First-principles data

YH2Cl(11-20) surface (#191), film 11.4 angstroms in thickness by HSE => electron affinity 3.07 eV
CoNi2Cu5 (#6) by BEEF-vdW => density of states N(E) averaged over approximately E_F ± 0.4 eV 0.804 states/eV per atom, spin polarization ratio near the Fermi energy -47.84 %, maximum spin magnetic moment on a single atom 1.661 μB
MgCd4S3Se2 (#160) by HISS => calculated bandgap energy 2.14 eV
Ba3IrC3N3 (#176) by LDA (remark: doubtful: it includes the strain energy of another functional's geometry) => formation energy -0.81 eV atom⁻¹
La4YSe5 (#139), Se-site P (next to 6 La), 1 of 25 replaced by LDA (remark: doubtful: it includes the strain energy of another functional's geometry) => substitution energy 0.47 eV
MgGaAlSeS2Te (#1) by r²SCAN => mean atomic volume 25.5 Å³ per atom
Zr3Te (#123) by HSE => density of states N(E) averaged over approximately E_F ± 0.2 eV 0.595 states/eV per atom, Fermi velocity averaged over the Fermi surface 4.629 10⁵ m/s
Sc5IrPt4 (#123) by HSE => calculated bandgap energy 0.00 eV